RPBE ΔSCF on r2SCAN+rVV10 geometries predicts that a surface Cu atom (bonded to 9 Cu, and to Si of the adsorbate; level with the adsorbate-free surface's top heavy atom; Cu-Cu 2.50 to 2.54 Å, Cu-adsorbate Si 2.78 Å) beside intact adsorbed SiCl2 on bare Cu(111) (coverage 1.14 per nm²) (remark: its lab check passed, but had no case like this; at best metastable, as a reacted form is lower) has a Cu 2p3/2 BE (vs. EF, one-point calibration to experiment) of 932.59 eV and a copper 2p3/2 core-electron binding energy shift (ΔCEBE) from the same level in the substrate of -0.22 eV.